DFT results

r2SCAN+U gives CrV3O8 [P1] a volume of 9.8 Å³/atom.